First-principles data

| compound | space group | case | theory | remark | result |
|---|---|---|---|---|---|
| rutile titania | - | Ti monovacancy, spin magnetic moments of 0 and 1 μB in charge states -2 and -3, respectively, metastable in charge state -3 | DD-r2SCAN | one charge is never the lowest (negative U); depends on the cell's size; the host also self-traps holes; such values missed their lab check | E_em for hole capture at q = -3 (vertical, if radiative) 2.14 eV; optical ionization energy (vertical) for hole detrapping from charge -2 3.45 eV |
| elementary step CH3* → CH2* + H* over Mo(321) in the presence of 7.2 preadsorbed CH3 species per nm² | - | surface cell area 1.11 nm² | optB88-vdW//rev-vdW-DF2 | the same calculation in rev-vdW-DF2 missed its lab check on clean surfaces' barriers; the search may have missed a lower arrangement of the layer | activation energy from the adsorbed reactant 0.50 eV; reverse barrier height, E_b,rev, from products at infinite separation on the surface 0.99 eV; transition-state energy relative to that on the clean surface, both referenced to the gas phase 0.21 eV |
| zinc-blende indium(III) phosphide | - | substitutional O impurity at the P site next to an In monovacancy, charge -2, C3v symmetry, local vibrational mode: the 2nd highest of 2, in a phonon gap | HSE06 at r2SCAN's lattice | its lab check passed, but had no case like this; the cell may be too small | vibrational wavenumber in the harmonic approximation using a cell with 64 sites and a single k point 245 cm^-1 |
| CH2CNCH2 adsorbed on Al/Cu-terminated η2-CuAl (001) (b < c < a axis convention) | - | - | optB88-vdW//rev-vdW-DF2 | the same calculation in rev-vdW-DF2 missed its lab check | formation energy relative to CH4(g), NH3(g) and H2(g) 2.93 eV |
| MgO | Fm-3m | Nb on Mg's site, charge +3, atom: O with 1 Nb at 1.99 Å and 5 Mg at 2.18 to 2.29 Å, 2.0 Å from the defect | HSE06 ΔSCF on r2SCAN geometries | such values missed their lab check | O 1s XPS chemical shift relative to the defect-free host 2.33 eV |
| NiSi | Pnma | O-O pair (O off-centre on a vacant Ni site), MnP type structure, 96-site supercell, 2.31 Å apart, on lattice sites 2.65 Å apart, sharing 1 host neighbour, each O beside 3 Si | r2SCAN | - | V_rel(pair) − ΣV_rel(isolated defects) -1.9 Å³; maximum host-atom displacement 0.40 Å; lower of the 2 distinct O Bader charges -1.73 e; higher of the 2 different partial charges on oxygen from Bader analysis -1.72 e; d_min(O–Si), lower of 2 distinct values 1.75 Å; nearest-neighbor O–Si distance (larger of 2 distinct values) 1.77 Å |
| hydroxylated m-HfO2(-111) with 2.3 terminal and 2.3 bridging OH per nm² | - | reaction O-H* + SiH3Me → O-SiH2Me* + H2 (first ligand exchange), 1.31 nm² supercell | r2SCAN+rVV10 | this method missed its lab check on barriers | E(TS) − E(adsorbed reactants) 0.76 eV; transition-state energy relative to the separated reactants 0.12 eV; activation barrier for the reverse reaction, starting from the adsorbed products 1.40 eV; largest energy rise from any state to any later state along the reaction coordinate, including product desorption 0.76 eV |
| Ir(cyclo[CH2CHCHCHCHCH]) adspecies on the (100) surface of iridium | - | - | r2SCAN+rVV10//rev-vdW-DF2 | the same calculation in rev-vdW-DF2 missed its lab check | formation energy relative to Ir(s), CH4(g) and H2(g) 5.29 eV |
| the aqueous cleavage of the Si-Br bond of Si(SiH3)3-Br (a cluster model of silicon after a halogen's etch) by OH⁻ | - | 6 further explicit waters, etchant at 1 mol/L, direct path with no adduct | ωB97M-V/SMD//B3LYP-D4 | this method missed its lab check | electronic energy ΔE of the prereaction complex referenced to the free reactants -30.1 kJ/mol; electronic energy of the post-reaction complex with respect to the separated reactants -148.0 kJ/mol |
| gaseous TaCl4Br | - | name: bromotetrachlorotantalum | G0W0@ωB97X-D3(BJ)//ωB97X-D3(BJ) | not checked against measurements | binding energy of occupied level 1 counted down from the HOMO, degenerate levels counted once 10.9 eV; binding energy of occupied level 2 counted down from the HOMO, degenerate levels counted once 11.4 eV; binding energy of occupied level 3 counted down from the HOMO, degenerate levels counted once 11.5 eV; binding energy of occupied level 4 counted down from the HOMO, degenerate levels counted once 11.7 eV; binding energy of occupied level 5 counted down from the HOMO, degenerate levels counted once 12.0 eV; binding energy of occupied level 6 counted down from the HOMO, degenerate levels counted once 13.0 eV |
| indium zinc oxide (amorphous, 5 In per 1 Zn) | - | O atom (bonded to 3 In and 1 Zn; 2.95 Å from the defect) at interstitial H (charge -1; as a hydroxyl; nearest metals Zn at 2.2 Å, In at 2.3 Å, In at 2.6 Å, In at 2.8 Å and In at 3.4 Å) | HSE06 on r2SCAN geometries | such values missed their lab check; a learned potential made the glass; it may ionize in a larger cell; metals trap two of the electrons, and in HSE06 such forms are almost never as stable as charge +1 | ¹⁷O C_Q -2.38 MHz |
| Ti diffusion in the Ru bulk | - | - | PBEsol | the same calculation in r2SCAN missed its lab check | activation energy for migration of the Ti–vacancy pair on Ru sites 2.35 eV |
| isolated slab with 6 metal-atom layers built from bulk antipolar Pbca ZrO2 in the (010) orientation | - | hkl for a 10.1 × 5.3 × 5.1 Å cell, ε_biax = +1.5%, bare | r2SCAN+rVV10 | not checked against measurements; it may have no barrier to the lower form; only metastable | specific surface energy (mean of both faces, relative to the equally strained crystal) 1.83 J/m2; total energy referenced to the zero-strain bulk monoclinic phase (space group P21/c) 541.0 meV per cation; energy relative to the most stable structure found for this film 37 meV per cation; magnitude of the vacuum-level step across the film 0.00 eV |
| O-deficient site (V_O) with added N close to the a-SiO2/a-InGaZnO4 interface | - | in the amorphous InGaZnO4, 3.3 Å away from interface 1 | HSE06 | one site in one model; shallow levels aren't counted; the passivant doesn't stay bonded at the defect; includes a wider rearrangement of the stack; a more oxidized form may be more stable | equilibrium charge state for E_F = E_VBM of a-InGaZnO4 5 e |
| the aqueous equilibrium [Hf(OH)2(H2O)6]²⁺ + C10H16N2O8 ⇌ [Hf(C10H14N2O8)(H2O)2]²⁺ + 6 H2O | - | ligand, in any protonation state: ethylenediaminetetraacetate | ωB97M-V/SMD//B3LYP-D4 with no outer waters | not checked against measurements, and ωB97M-V/SMD's mean absolute error on binding constants is 9.3 log units | log_10 K (25 °C) 22.3; ΔG° of reaction at 25 °C -127.1 kJ/mol |
| adsorbed SiH2CH3 on Si-terminated NbSi2(10-12) carrying 16.3 pre-adsorbed F per nm² | - | surface cell area 1.53 nm² | rev-vdW-DF2 | the surface itself rearranges; the layer rearranges into a higher form than its reference, and a lower one may exist; the layer has a lower arrangement that the search missed; may include a further rebuilding of the surface | shortest Si(adsorbate)–Si(surface) bond length 2.45 Å; max. C-H bond length (adsorbate) 1.10 Å; intramolecular C–Si bond length of the adsorbed species 1.87 Å; intramolecular Si–H bond length of the adsorbed species 1.49 Å |
| TiN(111) slab capped by a complete layer of NH in place of the next N plane | - | N atom (in F2HN, which has no bond to the surface; bonded to H and 2 F; donating an H bond to N) of reacted NF3 (split into F2HN (with H from the slab, with no bond to the surface) and F (on Ti)), θ = 1.08 nm⁻² | PBEsol ΔSCF on r2SCAN+rVV10 geometries | not checked against measurements; an idealized termination; other products may be lower; a charge-transfer final state, so the main line may lie higher | N 1s BE shift from N with 3 bonded F neighbors in NF3 vapor (WF of the adsorbate-free surface added) -9.30 eV |
| bare Co(0001) surface | - | N atom (bonded to H and 2 C, and to Co of the surface) of intact adsorbed HNMe2, θ = 1.19 nm⁻² | r2SCAN on r2SCAN+rVV10 geometries | - | N Bader charge (ground state) -1.14 e; q_Bader(N) with the core hole (hole charge included) -1.21 e; Bader electrons gained by the adsorbate upon core-hole creation (overestimates the charge transfer) 0.40 |
| In-Ga-Zn oxide (amorphous, 1:3:6 metal atomic ratio) | - | O atom (bonded to 1 In, 2 Ga and 1 Zn; 3.91 Å from the defect) at interstitial H (charge +1; as a hydroxyl; nearest metals Ga at 2.2 Å, Zn at 2.3 Å, Zn at 2.3 Å, Zn at 2.7 Å and Zn at 2.8 Å) | r2SCAN | such values missed their lab check; a learned potential made the glass; includes a lasting rearrangement of the glass | ¹⁷O C_Q 2.95 MHz; η (EFG) 0.65 |
| Y2Si2O7 with an amorphous structure | - | reaction Y-O + NH3 → Y-NH2 + H-O of one molecule with one Y-O bond, transition state, typical 2.3 Å bond, attacked Y [7 O], leaving O [1 Si, 3 Y, 98°, 105° and 129° to the bond] | r2SCAN+rVV10 | a learned potential made the glass; other bonds change too; the attacked bond doesn't fully break | imaginary frequency ν‡ with the rest of the glass network frozen 554 cm^-1; separation between the Y under attack and the departing O 2.49 Å; Y–N_mol distance at the attacked Y 2.48 Å; distance between the N of the molecule and the transferred H 1.85 Å; d(O_leaving–H_transferred) 1.00 Å |
| amorphous Ga-Zn oxide (Ga:Zn = 1:1) | - | Ga atom (with a share of the trapped electrons; neighbours O at 1.85, 1.99 and 2.05 Å; nearest metal Zn at 2.36 Å; 2.46 Å from the defect) at interstitial H (charge -1; as a hydroxyl; nearest metals Ga at 2.5 Å, Ga at 2.6 Å, Zn at 2.6 Å, Zn at 2.9 Å and Zn at 3.4 Å) | r2SCAN | such values missed their lab check; a learned potential made the glass; metals trap two of the electrons; includes a lasting rearrangement of the glass | ⁷¹Ga QCC (C_Q) -42.1 MHz; η (EFG) 0.15 |
| amorphous SiO2 with an OH coverage of 4.1 nm⁻² | - | etch step (*O)2Si(OH)2 + HF(g) → (*O)2SiF(OH) + H2O(g) (HF replacing OH), initial d(Si–O) = 1.60, 1.63, 1.64, 1.64 Å at one Si site, 1.45 nm² supercell | rev-vdW-DF2//r2SCAN+rVV10 | r2SCAN+rVV10 missed its lab check on barriers; one patch of a glass that a learned potential made; one site of one small amorphous model; the surface is metastable, as it has a lower form | forward activation barrier starting from the adsorbed reactant 0.99 eV |
| (111)-oriented β-PbF2 surface | - | reaction PbBr* + F* + HBr(g) → PbBr2* + HF(g) at a top Pb atom (originally bonded to 7 F), 1.35 nm² surface cell | r2SCAN+rVV10 | not checked against measurements; may include a rearrangement of the surface | reaction energy of the ligand's uptake -0.69 eV |
| cubic NiSi2 (nickel disilicide) | #225 | Ir in solid solution, element-rich limits at μ_i = μ_i(pure element) or where a vacancy formation energy reaches zero, other compounds neglected | optB86b-vdW on r2SCAN geometries | the same calculation in r2SCAN missed its lab check; may not be converged with the cell's size; this route is in doubt | equilibrium activation energy for diffusion by the Si vacancy mechanism, relative to its most stable site (Ni-rich limit) 1.47 eV; equilibrium activation energy for diffusion by the Si vacancy mechanism, relative to its most stable site (Si-rich limit) 3.00 eV |